formula, space group, system, theory, remark, result, observed
Y₂TeSe, "P4mm, #99", -, r²SCAN+SOC, -, density of states within about 0.4 eV of the Fermi level 0.483 states/eV per atom, -
RhPtSi, "F-43m, #216", "neutral platinum antisite on the rhodium site (Pt_Rh), pure-element reservoirs, 48-atom supercell", GGA-PBEsol, -, formation energy -0.06 eV, -
TaNbN, P-3m1, "W substituting for Nb, 1 in 8", r²SCAN, -, substitution energy 1.52 eV, -
Mg₂CdZn₅O₈, "P3m1, #156", "neutral zinc antisite on the magnesium site (Zn_Mg) (site 1 of 2), 48 atoms per supercell", HSE06, -, theoretical widest gap near the Fermi level 1.794 eV; theoretical gap between filled and empty levels 1.794 eV, -
CaMnGe₂O₇, "C2, #5", -, r²SCAN, -, largest spin moment on one atom 2.616 μB, -
InAl₅As₂Sb₄, "P3m1, #156", "silicon substitutional on aluminum (Si_Al) (site 3 of 5), on 1 of 20 sublattice sites", LDA, "doubtful: the moment doesn't fit the electron count, so bands are partly filled on this k-mesh", theoretical gap between filled and empty levels 0.000 eV, -
Cu₂B₂SSe₃, "C2, #5", "phosphorus substitutional on sulfur (P_S), on 1 of 4 sublattice sites", r²SCAN, "doubtful: the moment doesn't fit the electron count, so bands are partly filled on this k-mesh", net spin moment of the cell 0.889 μB; largest spin moment on one atom 0.140 μB, -
TaSe₃, "P2₁/m, #11", "2D form, layer number N = 1", mBEEF, doubtful: it includes the strain energy of another functional's geometry, formation energy -0.57 eV per atom, -
CuZnAs (0001) surface, "P-3m1, #164", slab thickness = 21.6 Å, PET-MAD-S 1.6 (machine-learned potential), -, surface energy 0.62 J/m², -
Se (111) surface, "Pm-3m, #221", slab thickness = 12.9 Å, r²SCAN+D3(BJ)-ATM, -, theoretical band gap 0.00 eV, "bulk Se (phase not stated): band gap = 1.85 eV (298 K, indirect)"
Pd₃Ni, "I4/mmm, #139", -, LDA, -, magnetic moment 0.41 μB per atom, -
Au₂Zn₂In, "I4/mmm, #139", "tin substitutional on indium (Sn_In), on 1 of 5 sublattice sites", HSE06, -, density of states within about 0.4 eV of the Fermi level 0.267 states/eV per atom, -
Zr₇As₄, "P-1, #2", "bismuth substitutional on arsenic (Bi_As) (site 4 of 4), on 1 of 16 sublattice sites", r²SCAN, -, lattice constant a 3.723 Å; lattice constant b 8.381 Å; lattice constant c 15.18 Å; mean distance from the doped site to its 8 nearest neighbours 2.942 Å; change in volume per atom 1.354 %, -
V₃Rh₅, "Amm2, #38", "neutral rhodium monovacancy (v_Rh) (site 2 of 3), 32 atoms per supercell", r²SCAN, "doubtful: the cells may be in different spin or electronic states, so their differences needn't come from the stated change", density of states within about 0.4 eV of the Fermi level 0.850 states/eV per atom; net spin moment of the cell 10.85 μB, -
La₂Au₄GaGe₃, "P-4m2, #115", "silicon substitutional on gallium (Si_Ga), on 1 of 4 sublattice sites", MACE-MPA-0 (machine-learned potential), -, substitution energy 0.28 eV, -
Rh₄InSe₈ (001) surface, "F-43m, #216", slab thickness = 15.8 Å, BEEF-vdW, -, work function 5.47 eV, -
Ba₂Rh₅Ge₄, "Fmmm, #69", "neutral rhodium antisite on the germanium site (Rh_Ge), pure-element reservoirs, 33-atom supercell", AM05, doubtful: it includes the strain energy of another functional's geometry, formation energy 2.22 eV, -
Ga₂SSeTe (010) surface, "Cc, #9", slab thickness = 6.9 Å, GGA-PBEsol, -, ionization energy 5.38 eV, -
YMn₂PN, "Cmcm, #63", -, r²SCAN, -, magnetic moment 1.04 μB per atom, -
TiCrIrZn (110) surface, "F-43m, #216", slab thickness = 8.5 Å, r²SCAN, doubtful, work function 4.55 eV, -
akimotoite (MgSiO₃), -, "rhenium substitutional on silicon (Re_Si), on 1 of 8 sublattice sites", optB86b-vdW, -, net spin moment of the cell 3 μB; largest spin moment on one atom 2.356 μB, -
TaNbMoAl₉, "Fmm2, #42", -, r²SCAN, -, lattice constant a 5.400 Å; lattice constant b 8.455 Å; lattice constant c 16.20 Å, -
RbPt2S3, R-3m, -, HSE06, -, theoretical widest gap near the Fermi level 2.181 eV; theoretical gap between filled and empty levels 2.181 eV, -
SnGe₄Te₅, "Cm, #8", "antimony substitutional on tellurium (Sb_Te) (site 5 of 5), on 1 of 15 sublattice sites", GGA-PBEsol, -, lattice constant a 7.451 Å; lattice constant b 4.189 Å; lattice constant c 17.35 Å; mean distance from the doped site to its 6 nearest neighbours 2.887 Å; change in volume per atom -1.152 %, -